Simulation summary

## gamma-trisilicon tetranitride (space group Fd-3m, No. 227)
PBE+D3(BJ) results
remark: doubtful: it includes the strain energy of another functional's geometry
relative energy vs. the P63/m polymorph: 46.26 meV atom⁻¹